Computed values

Q: What does a mean-field microkinetic model on optB88-vdW//rev-vdW-DF2 (worse than guessing on published processes) give for thermal ALD of Ni2Si on Ni-terminated δ-Ni2Si(100) (axes b < a < c) from NiCp(NO), then SiH3Cl (doses: 10 Pa for 2 s then 100 Pa for 10 s, with 5 s purges) (remark: this model missed its lab check; the precursor already loosens a ligand as it lands; the model has no sink for the precursor's carbon, so any that stays limits growth; some by-products' volatility is assumed; saturation is unsure, as dense layers rebuild the surface; no growth of Ni2Si, with solid Si3N4 favoured; that may be false, as this functional puts deposition too far uphill)?
A: The net Ni growth per cycle (100 °C) is 0.00 atoms/nm² and the net Si growth per cycle (100 °C) is 0.00 atoms/nm².